SrC2O4·H2O in P-1, holes
functional: r2SCAN+SOC
remark: The holes are so heavy that they may hop rather than move in bands, which the calculation assumes
Seebeck coefficient at 900 K (doping 1e+18 per cm³): 849 μV/K
Seebeck coefficient at 900 K (doping 1e+19 per cm³): 651 μV/K
Seebeck coefficient at 900 K (doping 1e+20 per cm³): 452 μV/K
Seebeck coefficient at 900 K (doping 1e+21 per cm³): 253 μV/K

barium lanthanum titanium nitride BaLa2TiN4 in Cmcm, No. 63, conduction-band electrons
functional: HSE06+SOC
Seebeck coefficient at 900 K (doping 1e+18 per cm³): -649 μV/K
Seebeck coefficient at 900 K (doping 1e+19 per cm³): -451 μV/K
Seebeck coefficient at 900 K (doping 1e+20 per cm³): -258 μV/K
Seebeck coefficient at 900 K (doping 1e+21 per cm³): -89 μV/K

ZnHgSeS in R3m, No. 160, conduction-band electrons
functional: HSE06+SOC
Seebeck coefficient at 900 K (doping 1e+18 per cm³): -360 μV/K
Seebeck coefficient at 900 K (doping 1e+19 per cm³): -178 μV/K

indium selenide InSe3 in P1, No. 1, free holes
functional: r2SCAN+SOC
remark: The undoped crystal's own electrons and holes change the coefficient by 10 μV/K or more up to 10¹⁹ per cm³ at 900 K, and the second set's often at heavier doping and lower temperature too. Those values, of which some even have their sign reversed, hang on the gap, and on giving electrons and holes the same relaxation time. r2SCAN usually makes a gap too narrow. HSE06 gives these bands a gap of 1.40 eV
Seebeck coefficient at 900 K (doping 1e+18 per cm³): -40 μV/K
Seebeck coefficient at 900 K (doping 1e+19 per cm³): 510 μV/K
Seebeck coefficient at 900 K (doping 1e+20 per cm³): 348 μV/K
Seebeck coefficient at 900 K (doping 1e+21 per cm³): 158 μV/K

RhSnTe in P21/c, electrons
functional: r2SCAN+SOC
remark: The undoped crystal's own electrons and holes change the coefficient by 10 μV/K or more up to 10¹⁸ per cm³ at 300 K, up to 10¹⁹ at 600 K and up to 10²⁰ at 900 K, and the second set's often at heavier doping and lower temperature too. Those values, of which some even have their sign reversed, hang on the gap, and on giving electrons and holes the same relaxation time. r2SCAN usually makes a gap too narrow. HSE06 gives these bands a gap of 0.49 eV
Seebeck coefficient at 900 K (doping 1e+18 per cm³): 12 μV/K
Seebeck coefficient at 900 K (doping 1e+19 per cm³): -42 μV/K
Seebeck coefficient at 900 K (doping 1e+20 per cm³): -246 μV/K
Seebeck coefficient at 900 K (doping 1e+21 per cm³): -140 μV/K

ZnSrOSe in P63mc, No. 186, conduction-band electrons
functional: HSE06+SOC
Seebeck coefficient at 900 K (doping 1e+18 per cm³): -451 μV/K
Seebeck coefficient at 900 K (doping 1e+19 per cm³): -258 μV/K
Seebeck coefficient at 900 K (doping 1e+20 per cm³): -104 μV/K

Cd4TeSe3 in R3m, No. 160, conduction-band electrons
functional: HSE06+SOC
Seebeck coefficient at 900 K (doping 1e+18 per cm³): -333 μV/K
Seebeck coefficient at 900 K (doping 1e+19 per cm³): -178 μV/K
Seebeck coefficient at 900 K (doping 1e+20 per cm³): -62 μV/K

titanium iron silicide TiFe4Si3 in P4/mmm, No. 123, conduction-band electrons
functional: r2SCAN+SOC
remark: The undoped crystal's own electrons and holes change the coefficient by 10 μV/K or more up to 10²⁰ per cm³ at 300 K, up to 10²¹ at 600 K and up to 10²¹ at 900 K, and the second set's often at heavier doping and lower temperature too. Those values, of which some even have their sign reversed, hang on the gap, and on giving electrons and holes the same relaxation time. HSE06 gives these bands a gap of 1.10 eV
Seebeck coefficient at 900 K (doping 1e+18 per cm³): 129 μV/K
Seebeck coefficient at 900 K (doping 1e+19 per cm³): 127 μV/K
Seebeck coefficient at 900 K (doping 1e+20 per cm³): 102 μV/K
Seebeck coefficient at 900 K (doping 1e+21 per cm³): -167 μV/K

Ca5As3O12F in P-1, No. 2, conduction-band electrons
functional: r2SCAN+SOC
Seebeck coefficient at 900 K (doping 1e+18 per cm³): -548 μV/K
Seebeck coefficient at 900 K (doping 1e+19 per cm³): -351 μV/K
Seebeck coefficient at 900 K (doping 1e+20 per cm³): -168 μV/K

Ba2GeSe2S2 in P21/m, No. 11, free holes
functional: HSE06+SOC
Seebeck coefficient at 900 K (doping 1e+18 per cm³): 654 μV/K
Seebeck coefficient at 900 K (doping 1e+19 per cm³): 456 μV/K
Seebeck coefficient at 900 K (doping 1e+20 per cm³): 263 μV/K
Seebeck coefficient at 900 K (doping 1e+21 per cm³): 95 μV/K

yttrium aluminum oxide YAlO3 in R-3c, No. 167, conduction-band electrons
functional: HSE06+SOC
Seebeck coefficient at 900 K (doping 1e+18 per cm³): -741 μV/K
Seebeck coefficient at 900 K (doping 1e+19 per cm³): -543 μV/K
Seebeck coefficient at 900 K (doping 1e+20 per cm³): -346 μV/K
Seebeck coefficient at 900 K (doping 1e+21 per cm³): -160 μV/K

Ba2TeSe5 in Cm, No. 8, conduction-band electrons
functional: HSE06+SOC
Seebeck coefficient at 900 K (doping 1e+18 per cm³): -558 μV/K
Seebeck coefficient at 900 K (doping 1e+19 per cm³): -388 μV/K
Seebeck coefficient at 900 K (doping 1e+20 per cm³): -221 μV/K
Seebeck coefficient at 900 K (doping 1e+21 per cm³): -115 μV/K

barium palladium oxide Ba2PdO3 in Immm, No. 71, free holes
functional: r2SCAN+SOC
remark: The undoped crystal's own electrons and holes change the coefficient by 10 μV/K or more up to 10¹⁸ per cm³ at 300 K, up to 10²⁰ at 600 K and up to 10²⁰ at 900 K, and the second set's often at heavier doping and lower temperature too. Those values, of which some even have their sign reversed, hang on the gap, and on giving electrons and holes the same relaxation time. r2SCAN usually makes a gap too narrow. HSE06 gives these bands a gap of 1.70 eV
Seebeck coefficient at 900 K (doping 1e+18 per cm³): -198 μV/K
Seebeck coefficient at 900 K (doping 1e+19 per cm³): -186 μV/K
Seebeck coefficient at 900 K (doping 1e+20 per cm³): -8 μV/K
Seebeck coefficient at 900 K (doping 1e+21 per cm³): 167 μV/K

Ge2Se3S in Cm, No. 8, free holes
functional: r2SCAN+SOC
Seebeck coefficient at 900 K (doping 1e+18 per cm³): 769 μV/K
Seebeck coefficient at 900 K (doping 1e+19 per cm³): 577 μV/K
Seebeck coefficient at 900 K (doping 1e+20 per cm³): 380 μV/K
Seebeck coefficient at 900 K (doping 1e+21 per cm³): 184 μV/K

LiAsF6·3H2O in P63mc, No. 186, free holes
functional: HSE06+SOC
Seebeck coefficient at 900 K (doping 1e+18 per cm³): 793 μV/K
Seebeck coefficient at 900 K (doping 1e+19 per cm³): 595 μV/K
Seebeck coefficient at 900 K (doping 1e+20 per cm³): 397 μV/K
Seebeck coefficient at 900 K (doping 1e+21 per cm³): 202 μV/K

sodium magnesium arsenide NaMgAs in P4/nmm, No. 129, free holes
functional: r2SCAN+SOC
Seebeck coefficient at 900 K (doping 1e+18 per cm³): 744 μV/K
Seebeck coefficient at 900 K (doping 1e+19 per cm³): 546 μV/K
Seebeck coefficient at 900 K (doping 1e+20 per cm³): 349 μV/K
Seebeck coefficient at 900 K (doping 1e+21 per cm³): 165 μV/K

gallium selenide GaSe2 in P-1, No. 2, free holes
functional: HSE06+SOC
Seebeck coefficient at 900 K (doping 1e+18 per cm³): 746 μV/K
Seebeck coefficient at 900 K (doping 1e+19 per cm³): 566 μV/K
Seebeck coefficient at 900 K (doping 1e+20 per cm³): 368 μV/K
Seebeck coefficient at 900 K (doping 1e+21 per cm³): 170 μV/K

Mg2ZnO3 in Cmc21, holes
functional: r2SCAN+SOC
Seebeck coefficient at 900 K (doping 1e+18 per cm³): 893 μV/K
Seebeck coefficient at 900 K (doping 1e+19 per cm³): 695 μV/K
Seebeck coefficient at 900 K (doping 1e+20 per cm³): 497 μV/K
Seebeck coefficient at 900 K (doping 1e+21 per cm³): 302 μV/K

N-Nb2O5, conduction-band electrons
functional: HSE06+SOC
Seebeck coefficient at 900 K (doping 1e+18 per cm³): -587 μV/K
Seebeck coefficient at 900 K (doping 1e+19 per cm³): -389 μV/K
Seebeck coefficient at 900 K (doping 1e+20 per cm³): -197 μV/K
Seebeck coefficient at 900 K (doping 1e+21 per cm³): -44 μV/K

magnesium indium tin arsenide MgIn2SnAs4 in I-42m, No. 121, free holes
functional: HSE06+SOC
Seebeck coefficient at 900 K (doping 1e+18 per cm³): 600 μV/K
Seebeck coefficient at 900 K (doping 1e+19 per cm³): 444 μV/K
Seebeck coefficient at 900 K (doping 1e+20 per cm³): 256 μV/K
Seebeck coefficient at 900 K (doping 1e+21 per cm³): 112 μV/K

Sn3PO4F3 in R3, No. 146, free holes
functional: HSE06+SOC
Seebeck coefficient at 900 K (doping 1e+18 per cm³): 832 μV/K
Seebeck coefficient at 900 K (doping 1e+19 per cm³): 634 μV/K
Seebeck coefficient at 900 K (doping 1e+20 per cm³): 435 μV/K
Seebeck coefficient at 900 K (doping 1e+21 per cm³): 235 μV/K

SrB2S4 in P21/c, electrons
functional: HSE06+SOC
Seebeck coefficient at 900 K (doping 1e+18 per cm³): -742 μV/K
Seebeck coefficient at 900 K (doping 1e+19 per cm³): -544 μV/K
Seebeck coefficient at 900 K (doping 1e+20 per cm³): -346 μV/K
Seebeck coefficient at 900 K (doping 1e+21 per cm³): -151 μV/K

barium zinc hafnium sulfide Ba2ZnHfS5 in Cmc21, No. 36, conduction-band electrons
functional: r2SCAN+SOC
Seebeck coefficient at 900 K (doping 1e+18 per cm³): -606 μV/K
Seebeck coefficient at 900 K (doping 1e+19 per cm³): -409 μV/K
Seebeck coefficient at 900 K (doping 1e+20 per cm³): -215 μV/K
Seebeck coefficient at 900 K (doping 1e+21 per cm³): -53 μV/K

TiGeTe4 in Cmc21, No. 36, conduction-band electrons
functional: r2SCAN+SOC
remark: The undoped crystal's own electrons and holes change the coefficient by 10 μV/K or more up to 10¹⁸ per cm³ at 300 K, up to 10¹⁹ at 600 K and up to 10²⁰ at 900 K, and the second set's often at heavier doping and lower temperature too. Those values, of which some even have their sign reversed, hang on the gap, and on giving electrons and holes the same relaxation time. r2SCAN usually makes a gap too narrow. HSE06 gives these bands a gap of 0.61 eV
Seebeck coefficient at 900 K (doping 1e+18 per cm³): 47 μV/K
Seebeck coefficient at 900 K (doping 1e+19 per cm³): 13 μV/K
Seebeck coefficient at 900 K (doping 1e+20 per cm³): -181 μV/K
Seebeck coefficient at 900 K (doping 1e+21 per cm³): -106 μV/K